- Y2Mn3RuSi4 in P-4m2: LDA (remark: doubtful: it includes the strain energy of another functional's geometry) ΔHf -0.68 eV/atom
- Ta3Cr2Mo4 in P-3m1: MACE-MPA-0 (machine-learned potential) ΔHf 0.00 eV/atom
- Nb2CoAl4 in Cm, spin-polarized, FM: PBEsol ΔHf -0.24 eV/atom
- Ga2STe2 in Imm2: HSE06 ΔHf -0.52 eV/atom
- SrPdFeP2 in F222: PBEsol ΔHf -0.78 eV/atom
- Mg3Y2O6 in R3m: HSE06 ΔHf -3.08 eV/atom
- Ir4AuSn5 in P4/mmm: MACE-MPA-0 (machine-learned potential) ΔHf 0.08 eV/atom
- Au8Zn2Sn in C2/m: r²SCAN ΔHf -0.10 eV/atom
- HgSnSTe in P4/mmm: r²SCAN ΔHf -0.12 eV/atom
- ordered SnCdTe0.75Se1.25 in Cmm2: LDA (remark: doubtful: it includes the strain energy of another functional's geometry) ΔHf -0.29 eV/atom
- CsCN in Pmmn: vdW-DF3-opt1 ΔHf -0.36 eV/atom; vs measured: CsCN (Pm-3m): formation enthalpy -121 kJ/mol (298.15 K)
- Ba2SrCaP2O in Cmcm: TPSS (remark: doubtful: it includes the strain energy of another functional's geometry) ΔHf -1.72 eV/atom
- VRu2Zn in Fm-3m: SCAN ΔHf -0.32 eV/atom
- spinel Sc2CdS4: SevenNet-0 (machine-learned potential) ΔHf -1.58 eV/atom
- Sn2Pb3Si3 in Amm2: AM05 ΔHf 0.34 eV/atom
- MgSc3Pt2 in P4/mmm: r²SCAN ΔHf -0.93 eV/atom